crystal & space group & case & functional & remark & result \\
\hline
rhombohedral LiAsF6 & #148 & vacancy on the fluorine sublattice & HSE06 & - & (+1/0) charge transition level above the VBM 4.85 eV; (+1/0) charge transition level below the CBM 3.53 eV; (0/-1) charge transition level above the VBM 5.75 eV; (0/-1) charge transition level below the CBM 2.63 eV \\
hexagonal BaAg5(10-10) surface & #191 & terminated by half a plane of Ag, with 2 Ag beneath and, on the other side, terminated by half a plane of Ag, with BaAg beneath & r²SCAN & - & average surface energy of the two slab faces 0.76 J/m²; isotropic part of the mean tensile surface stress 0.5 N/m \\
tulameenite (FePt2Cu) & - & (111)-oriented surface, FePt2Cu-terminated, with FePt2Cu beneath & r²SCAN & - & on-site magnetic moment μ of the outermost Fe atoms 3.52 μB \\
hexagonal LaF3(10-10) surface & #185 & F-terminated, with LaF, F and LaF3 beneath, from the bulk band edges & HSE06 & - & electron affinity (EA) -0.60 eV \\
rhombohedral ThNF & #166 & niobium substitutional on thorium & r2SCAN with HSE06 band edges & further charges may be stable & E_ZPL (hole capture, initial charge 0) 2.49 eV; lattice reorganization energy λ (h⁺ capture, initial q = 0) 0.72 eV; average phonon energy for hole capture in charge state 0 75 meV; lower bound on the Huang–Rhys factor S for hole capture in charge state 0 9.6; classical hole capture barrier from the configuration coordinate diagram (initial charge 0) 1.09 eV; luminescence band maximum for radiative capture of a hole by the defect with charge 0 1.77 eV \\
monoclinic Hg2Ge2AsP3 & #5 & phosphorus-on-arsenic antisite, in the growth that favours it most & r2SCAN with HSE06 band edges & Its formation energy is below zero at every Fermi level, so either the crystal takes up this defect in bulk, or a competing phase that would limit it isn't listed & E_form (EF at midgap) -0.11 eV \\
LiMo2SbO8 & C2/c & (20-1) surface, ending in O over half a plane of Sb and 2 O, from the bulk band edges & HSE06 & - & electron affinity (EA) 4.78 eV \\
orthorhombic TlAgTe & #62 & vacancy on the silver sublattice, in the growth that favours it most & r2SCAN+rVV10 with HSE06 band edges & - & energy of formation for net charge 0 with the electron chemical potential at the VBM 0.42 eV; energy of formation for net charge -1 with the electron chemical potential at the VBM 0.43 eV \\